Simulation summary

r²SCAN gives MgZn2-type Ru2Sc a net magnetic moment of 0.00 μB per atom.